DFT results

Calculations on Li$_{13}$P$_{4}$N$_{10}$Br$_{3}$ (Fm-3m) with HSE06 yield a calculated E$_{gap}$ of 4.74 eV.
With r2SCAN, we obtain for RaPuO$_{4}$(OH)·H$_{2}$O (P-1) a calculated E$_{gap}$ of 2.22 eV.
With HSE06, we obtain for SnMoO4 (Cmmm) a calculated E$_{gap}$ of 1.05 eV.
Calculations on Ba$_{2}$SnGeN (P2$_{1}$/m) with HSE06 yield a calculated E$_{gap}$ of 0.00 eV.
Calculations on the barium strontium copper phosphide BaSrCu$_{2}$P$_{2}$ (P-3m1) with HSE06 yield a calculated E$_{gap}$ of 0.00 eV.
With HSE06, we obtain for GeSCl$_{2}$ (Pnna) a calculated E$_{gap}$ of 4.20 eV.
Calculations on the rubidium cadmium vanadium chloride Rb$_{2}$CdVCl$_{6}$ (Fm-3m) with r²SCAN+U+rVV10 yield a calculated E$_{gap}$ of 2.04 eV.
With r2SCAN, we obtain for the titanium nickel antimonide Ti$_{2}$NiSb$_{2}$ (P6$_{3}$/mmc) a calculated E$_{gap}$ of 0.00 eV.
With HSE06, we obtain for LiCl·2H$_{2}$O (P2$_{1}$/c) a calculated E$_{gap}$ of 6.80 eV.
With r2SCAN, we obtain for the copper indium fluoride Cu$_{2}$InF$_{8}$ (I422) a calculated E$_{gap}$ of 0.00 eV.
Calculations on C5H3N2S2 (P21) with HSE06 yield a calculated E$_{gap}$ of 1.54 eV.
With HSE06, we obtain for K$_{2}$AtCl (R-3m) a calculated E$_{gap}$ of 3.99 eV.
Calculations on AgCuCdGeSe$_{4}$ (I-4) with HSE06 yield a calculated E$_{gap}$ of 0.82 eV.
Calculations on the sodium calcium niobium oxide NaCaNbO$_{4}$ (Cmcm) with HSE06 yield a calculated E$_{gap}$ of 5.70 eV.
Calculations on intermetallic Hf$_{8}$FeZn$_{2}$ (C2/m) with r2SCAN yield a calculated E$_{gap}$ of 0.00 eV.
With HSE06, we obtain for the praseodymium zirconium fluoride PrZr$_{2}$F$_{11}$ (Ibam) (remark: 4f levels left out) a calculated E$_{gap}$ of 8.31 eV.
Calculations on intermetallic CuAu$_{3}$Zn (C2/c) with HSE06 yield a calculated E$_{gap}$ of 0.00 eV.
Calculations on LiRaPO$_{4}$ (P31c) with HSE06 yield a calculated E$_{gap}$ of 6.06 eV.
With HSE06, we obtain for C$_{16}$H$_{14}$Cl$_{3}$N$_{3}$O (P-1) a calculated E$_{gap}$ of 2.91 eV.
With r2SCAN, we obtain for intermetallic Ba$_{8}$ZnSn$_{2}$ (C2/m) a calculated E$_{gap}$ of 0.00 eV.
With r2SCAN, we obtain for intermetallic Ca$_{2}$Ni$_{3}$IrGa$_{4}$ (P-4m2) a calculated E$_{gap}$ of 0.00 eV.
Calculations on C$_{17}$H$_{12}$Cl$_{5}$N$_{4}$Re (P-1) with r²SCAN+rVV10 yield a calculated E$_{gap}$ of 1.32 eV.
With HSE06, we obtain for the lithium protactinium uranium nitride Li$_{2}$PaUN$_{4}$ (I-4m2) a calculated E$_{gap}$ of 2.20 eV.
Calculations on C$_{14}$H$_{14}$BrNO$_{4}$ (P2$_{1}$) with HSE06 yield a calculated E$_{gap}$ of 3.46 eV.
Calculations on CdGa$_{2}$Br$_{2}$Cl$_{6}$ (P-3) with r²SCAN+rVV10 yield a calculated E$_{gap}$ of 2.48 eV.
Calculations on the sodium beryllium indium fluoride NaBe$_{2}$InF$_{8}$ (C2/m) with r2SCAN yield a calculated E$_{gap}$ of 5.40 eV.
With r2SCAN, we obtain for intermetallic TiPdZn (I4mm) a calculated E$_{gap}$ of 0.00 eV.
Calculations on La3GaO6 (Cmc21) with HSE06 yield a calculated E$_{gap}$ of 5.48 eV.
Calculations on CuNiFeTe3 (P21/m) with HSE06 yield a calculated E$_{gap}$ of 0.00 eV.
Calculations on YGeS3 (P21/c) with r2SCAN yield a calculated E$_{gap}$ of 2.22 eV.
Calculations on AlRhSe3 (Pnma) with HSE06 yield a calculated E$_{gap}$ of 2.12 eV.
With r2SCAN, we obtain for the barium rhodium gallium arsenide BaRh$_{2}$GaAs (I4mm) a calculated E$_{gap}$ of 0.00 eV.